DFT results

Ta2Li (P21/m) / hybrid DFT (HSE06) / DOS near EF (about ±0.2 eV) 0.817 states/eV per atom / Hill shear modulus 21.91 GPa / E_VRH 60.42 GPa / isotropic Poisson ratio (VRH) 0.379 / longitudinal sound speed in the polycrystalline material 3.147 km/s / transverse wave speed cT in a polycrystalline solid 1.390 km/s